- YBiO3 (space group R-3), (0001) face: r²SCAN surface energy 0.08 J m-2
- Rb2HfO3 (space group P2_1/m): r²SCAN0 mean atomic volume 23.5 Å3/atom
- Lu2Ge2O7 (lutetium pyrogermanate) (space group C2/m): r²SCAN density 6.76 g/cm³, formation energy with respect to competing phases 28 meV atom⁻¹, cohesive energy of the solid 6.11 eV atom⁻¹
- PtB (platinum monoboride) (space group P-3m1), (0001) face: r²SCAN surface energy 2.31 J m-2
- Rb11Ag3O5 (space group R3m), wavelength: 633, thickness: 10: r²SCAN a* 16, b* -10, CIE 1976 a,b chroma 19, solar absorptance of a flat surface 66 %, luminous transmittance in daylight (10 nm film) 88 %, spectral width of the hyperbolic region 0.85 eV
- RaAg (space group Cmcm): linear response in r²SCAN r2SCAN electron-phonon coupling strength 0.29
- Mg2VIr3 (space group P4/mmm): r²SCAN, with independent particles Im(ñ) of the film at 365 nm 3.16, n_film(365 nm) 2.64
- PtSiS (space group Pca2_1), temperature: 300: r²SCAN+rVV10 r2SCAN Boltzmann-transport lattice thermal conductivity κ_l along the best-conducting direction at room temperature 44.31 W/m·K, κ_L (avg., isotopically pure, 300 K, r2SCAN-BTE) 38.98 W/m·K, relative weight of four-phonon processes in the scattering of heat-conducting phonons at room temperature (r2SCAN Boltzmann transport) 4.0 %, phonon MFP at 50% of cumulative κ_L at room temperature from the Boltzmann transport equation with r2SCAN 216.9 nm, κ_ph,a (300 K, r2SCAN BTE) 40.09 W/m·K, BTE-calculated b-direction phonon thermal conductivity κ_ph at room temperature in r2SCAN 29.28 W/m·K
- BaCa2 (space group P-3m1): r²SCAN magnetic moment 0.02 μB per atom
- NaBiTe2 (space group Fd-3m): r²SCAN+rVV10 magnetic moment 0.00 μB per atom
- Ni2Mn2Cr2O9 (space group P-3c1): r²SCAN+U maximum on-site magnetic moment 2.71 μ_B, μ_0M 0.00 T, E(lowest non-FM order) − E(FM) -27 meV per magnetic atom
- LaNdAl2O6 (space group R32), (11-20) face: r²SCAN surface energy 1.60 J m-2